Formula & Symmetry & Case & Theory & Remark & Result & observed \\
\hline
Y$_{2}$CS & R3m & under biaxial strain of -1.5% in the (11$\bar{2}$0) plane & MS1 & - & volume 18.9 Å³ per atom & - \\
Hg3SSeTe & Imm2 & - & Stillinger-Weber (force field) & - & shear modulus (Hill average) 17.11 GPa; Young's modulus (Hill average) 46.18 GPa; Poisson's ratio (Hill average) 0.350; longitudinal speed of sound in a polycrystal 3.025 km/s; transverse speed of sound in a polycrystal 1.455 km/s; elastic Debye temperature 158.9 K & - \\
Hf$_{2}$ZrTiO$_{8}$ & Imm2 & - & HSE06 & - & calculated smallest direct gap 4.366 eV & - \\
Au4Ge4Bi3Sb & P3m1 & - & PBEsol & doubtful: the cell and its end members may not have kept one structure & energy of mixing from AuGeBi and AuGeSb in the P3m1 structure 3.510 meV/atom & - \\
D022 WNi$_{3}$ & - & - & r2SCAN & - & resistivity times mean free path, ρλ (along c) 25.77 10⁻¹⁶ Ω m² & - \\
Si$_{2}$Te$_{3}$ & P$\bar{3}$1m & - & LDA & - & calculated band gap 0.00 eV & Si2Te3 (hexagonal, P-31c): band gap 1.89 eV \\
Ag4Al & Immm & at 15 GPa & PBEsol & - & volume 14.8 Å³ per atom & - \\
L21 ZrPd$_{2}$Al & - & - & HSE06 & - & calculated band gap 0.00 eV & band gap 0 eV (Heusler, a metal, no gap) \\